## amorphous GaZnO_x (Ga/Zn = 1/5), Zn atom (bonded to 4 O at 1.88 to 2.10 Å) (the higher in coupling of 2 such), defect-free, quenched sample 5
HSE06 on r²SCAN geometries results
remark: such values missed their lab check; a learned potential made the glass; the sign means little, as η is near 1
C_Q (e²qQ/h) of ⁶⁷Zn: 24.6 MHz

## amorphous In-Ga-Zn oxide (In:Ga:Zn = 2:3:1), Zn atom (with a share of the trapped electrons; neighbours O at 1.95, 1.96 and 2.34 Å; nearest metal In at 2.53 Å; 0.93 Å from the defect) at an O vacancy with one H 2.9 Å away (charge -1; as H on metal; the missing O was bonded to 2 In and 2 Ga; the metals nearest to the vacant site are Zn at 0.9 Å, In at 2.2 Å, In at 2.4 Å, Ga at 2.6 Å and Zn at 3.4 Å)
r²SCAN results
remark: such values missed their lab check; a learned potential made the glass; metals trap two of the electrons, and in HSE06 such forms are almost never as stable as charge +1; the sign means little, as η is near 1
C_Q (e²qQ/h) of ⁶⁷Zn: -31.6 MHz
EFG asymmetry parameter η: 0.97

## amorphous InZnO_x (In/Zn = 1/5), Zn atom (bonded to 4 O; 3.08 Å from the defect) at interstitial H (charge +1; as a hydroxyl; nearest metals Zn at 2.2 Å, Zn at 2.4 Å, Zn at 2.5 Å, Zn at 2.6 Å and Zn at 3.0 Å)
HSE06 on r²SCAN geometries results
remark: such values missed their lab check; a learned potential made the glass; includes a lasting rearrangement of the glass
C_Q (e²qQ/h) of ⁶⁷Zn: 23.6 MHz

## amorphous InGaZnO4, Zn atom (neighbours O at 1.99, 2.03, 2.06 and 2.08 Å; H at 1.73 Å; nearest metal In at 2.93 Å; 1.73 Å from the defect) at an O vacancy with one H 2.7 Å away (charge -1; as H on metal; the missing O was bonded to 1 In and 2 Zn; the metals nearest to the vacant site are Zn at 1.2 Å, Zn at 1.8 Å, In at 2.3 Å, Ga at 2.9 Å and Ga at 2.9 Å)
r²SCAN results
remark: such values missed their lab check; a learned potential made the glass; metals trap two of the electrons, and in HSE06 such forms are almost never as stable as charge +1
C_Q (e²qQ/h) of ⁶⁷Zn: 19.4 MHz
EFG asymmetry parameter η: 0.58

## amorphous indium gallium zinc oxide with an atomic ratio of In:Ga:Zn = 1:3:6, Zn atom (bonded to 5 O; 3.13 Å from the defect) at interstitial H (charge -1; as H on metal; nearest metals In at 1.8 Å, Zn at 1.9 Å, Zn at 2.5 Å, Zn at 3.0 Å and Zn at 3.0 Å)
HSE06 on r²SCAN geometries results
remark: such values missed their lab check; a learned potential made the glass; usually not the lowest form at this charge
C_Q (e²qQ/h) of ⁶⁷Zn: 36.2 MHz

## amorphous GaZnO_x (Ga/Zn = 1/2), Zn atom (bonded to 4 O; 3.87 Å from the defect) at an O vacancy (charge +2; the missing O was bonded to 4 Zn; nearest metals Zn at 2.4 Å, Zn at 2.5 Å, Zn at 2.7 Å, Zn at 2.8 Å and Zn at 3.2 Å)
r²SCAN results
remark: such values missed their lab check; a learned potential made the glass
C_Q (e²qQ/h) of ⁶⁷Zn: 31.5 MHz
EFG asymmetry parameter η: 0.60

## amorphous indium gallium zinc oxide with an atomic ratio of In:Ga:Zn = 2:1:3, Zn atom (bonded to 4 O; 3.90 Å from the defect) at interstitial H (charge +1; as a hydroxyl; nearest metals Ga at 2.5 Å, In at 2.5 Å, Ga at 2.8 Å, Zn at 2.9 Å and In at 2.9 Å)
r²SCAN results
remark: such values missed their lab check; a learned potential made the glass
C_Q (e²qQ/h) of ⁶⁷Zn: 36.3 MHz
EFG asymmetry parameter η: 0.40

## amorphous InZnO_x (In/Zn = 1/3), Zn atom (with a share of the trapped electrons; neighbours O at 1.93 and 2.05 Å; nearest metal Zn at 2.37 Å; 1.65 Å from the defect) at an O vacancy with one H 3.2 Å away (charge -1; as H on metal; the missing O was bonded to 4 Zn; the metals nearest to the vacant site are Zn at 1.5 Å, Zn at 1.6 Å, Zn at 2.0 Å, Zn at 2.7 Å and Zn at 3.2 Å)
LAK on r²SCAN geometries results
remark: such values missed their lab check; a learned potential made the glass; it may ionize in a larger cell; metals trap two of the electrons, and in HSE06 such forms are almost never as stable as charge +1; the sign means little, as η is near 1
C_Q (e²qQ/h) of ⁶⁷Zn: 40.9 MHz
EFG asymmetry parameter η: 0.94

## amorphous GaZnO_x (Ga/Zn = 5/1), Zn atom (bonded to 4 O; 2.65 Å from the defect) at an O vacancy holding one H (charge -1; as H on metal; the missing O was bonded to 3 Ga; nearest metals Ga at 1.9 Å, Ga at 2.0 Å, Ga at 2.5 Å, Ga at 2.9 Å and Zn at 3.0 Å)
r²SCAN results
remark: such values missed their lab check; a learned potential made the glass; metals trap two of the electrons; includes a lasting rearrangement of the glass
C_Q (e²qQ/h) of ⁶⁷Zn: -19.0 MHz
EFG asymmetry parameter η: 0.63

## amorphous indium gallium zinc oxide with an atomic ratio of In:Ga:Zn = 1:1:4, Zn atom (bonded to 5 O; 3.60 Å from the defect) at interstitial H (charge -1; as H on metal; nearest metals Zn at 1.6 Å, Ga at 2.2 Å, Ga at 2.6 Å, Ga at 3.0 Å and Zn at 3.1 Å)
r²SCAN results
remark: such values missed their lab check; a learned potential made the glass; usually not the lowest form at this charge; includes a lasting rearrangement of the glass
C_Q (e²qQ/h) of ⁶⁷Zn: 17.7 MHz
EFG asymmetry parameter η: 0.56

## amorphous indium gallium zinc oxide with an atomic ratio of In:Ga:Zn = 1:2:1, Zn atom (bonded to 4 O; to 5 O without the defect; 3.49 Å from the defect) at an O vacancy (charge 0; the missing O was bonded to 1 In, 1 Ga and 1 Zn; nearest metals In at 1.3 Å, Ga at 1.7 Å, Zn at 3.2 Å, In at 3.4 Å and Zn at 3.5 Å)
LAK on r²SCAN geometries results
remark: such values missed their lab check; a learned potential made the glass; includes a lasting rearrangement of the glass
C_Q (e²qQ/h) of ⁶⁷Zn: 13.6 MHz

## amorphous GaZnO_x (Ga/Zn = 1/1), Zn atom (bonded to 4 O; 3.61 Å from the defect) at an O vacancy (charge +2; the missing O was bonded to 1 Ga and 2 Zn; nearest metals Zn at 1.9 Å, Ga at 2.4 Å, Zn at 2.4 Å, Ga at 2.7 Å and Zn at 2.8 Å)
r²SCAN results
remark: such values missed their lab check; a learned potential made the glass
C_Q (e²qQ/h) of ⁶⁷Zn: 15.6 MHz
EFG asymmetry parameter η: 0.04

## amorphous GaZnO_x (Ga/Zn = 2/1), Zn atom (bonded to 4 O; 3.28 Å from the defect) at an O vacancy holding two H (charge +2; as one H on metal and a hydroxyl; the missing O was bonded to 2 Ga and 2 Zn; nearest metals Ga at 1.9 Å, Zn at 1.9 Å, Ga at 2.4 Å, Zn at 2.5 Å and Zn at 3.3 Å)
r²SCAN results
remark: such values missed their lab check; a learned potential made the glass; the sign means little, as η is near 1
C_Q (e²qQ/h) of ⁶⁷Zn: 16.6 MHz
EFG asymmetry parameter η: 0.98

## amorphous indium gallium zinc oxide with an atomic ratio of In:Ga:Zn = 1:1:2, Zn atom (bonded to 4 O; 3.68 Å from the defect) at interstitial H (charge +1; as a hydroxyl; nearest metals Ga at 2.5 Å, In at 2.6 Å, In at 2.7 Å, Ga at 2.9 Å and Zn at 3.0 Å)
HSE06 on r²SCAN geometries results
remark: such values missed their lab check; a learned potential made the glass
C_Q (e²qQ/h) of ⁶⁷Zn: -29.4 MHz

## amorphous InZnO_x (In/Zn = 5/1), Zn atom (bonded to 4 O; 2.46 Å from the defect) at interstitial H (charge +1; as a hydroxyl; nearest metals Zn at 2.5 Å, Zn at 2.5 Å, In at 2.7 Å, In at 2.7 Å and In at 2.8 Å)
HSE06 on r²SCAN geometries results
remark: such values missed their lab check; a learned potential made the glass
C_Q (e²qQ/h) of ⁶⁷Zn: 23.9 MHz

## amorphous InZnO_x (In/Zn = 2/1), Zn atom (bonded to 4 O; 3.89 Å from the defect) at interstitial H (charge -1; as H on metal; nearest metals In at 1.8 Å, In at 1.8 Å, In at 3.2 Å, In at 3.5 Å and In at 3.6 Å)
LAK on r²SCAN geometries results
remark: such values missed their lab check; a learned potential made the glass; usually not the lowest form at this charge; includes a lasting rearrangement of the glass
C_Q (e²qQ/h) of ⁶⁷Zn: -24.4 MHz

## amorphous In-Ga-Zn oxide (In:Ga:Zn = 1:4:1), Zn atom (bonded to 4 O; 3.66 Å from the defect) at interstitial H (charge -1; as H on metal; nearest metals Ga at 1.7 Å, Zn at 1.9 Å, Zn at 2.6 Å, Ga at 3.1 Å and Ga at 3.3 Å)
LAK on r²SCAN geometries results
remark: such values missed their lab check; a learned potential made the glass; usually not the lowest form at this charge
C_Q (e²qQ/h) of ⁶⁷Zn: 21.7 MHz

## amorphous indium gallium zinc oxide with an atomic ratio of In:Ga:Zn = 2:1:1, Zn atom (bonded to 4 O at 1.93 to 2.02 Å), defect-free, quenched sample 8
HSE06 on r²SCAN geometries results
remark: such values missed their lab check; a learned potential made the glass
C_Q (e²qQ/h) of ⁶⁷Zn: 18.1 MHz

## amorphous In-Ga-Zn oxide (In:Ga:Zn = 1:3:2), Zn atom (bonded to 4 O; to 5 O without the defect; 4.00 Å from the defect) at an O vacancy holding two H (charge 0; as two H on metals; the missing O was bonded to 1 Ga and 3 Zn; nearest metals Zn at 1.7 Å, Zn at 2.0 Å, Ga at 2.3 Å, Zn at 2.9 Å and Ga at 3.2 Å)
LAK on r²SCAN geometries results
remark: such values missed their lab check; a learned potential made the glass
C_Q (e²qQ/h) of ⁶⁷Zn: 25.8 MHz

## amorphous In-Ga-Zn oxide (In:Ga:Zn = 3:2:1), Zn atom (bonded to 3 O; to 4 O without the defect; 2.47 Å from the defect) at an O vacancy (charge 0; the missing O was bonded to 1 Ga and 3 Zn; nearest metals Zn at 1.6 Å, Ga at 1.7 Å, Zn at 2.3 Å, Zn at 2.5 Å and In at 3.2 Å)
LAK on r²SCAN geometries results
remark: such values missed their lab check; a learned potential made the glass
C_Q (e²qQ/h) of ⁶⁷Zn: 56.6 MHz